Simulation summary

When the reaction Hf(NMe2)4 → HfC8H24N4(H)* (in which the surface's O-H bond parts, with what it took from the surface in brackets; Hf(NMe2)4 = tetrakis(dimethylamido)hafnium) at a full inhibitor layer of 1,2-ethanedithiol (bound by ethanedithiol + OH* → C2H5S2* + H2O; 3.3 per nm²) on a-HfO2 with an OH site density of 6.7 sites/nm² (1.19 nm² cell, gas at 10 Pa) is calculated with transition-state theory on rev-vdW-DF2//r²SCAN+rVV10 (remark: not checked against measurements; one patch of a glass that a learned potential made; with estimated vibrations), the log10[k(250 °C)/s⁻¹] for the adsorbed precursor state reacting is 6.2.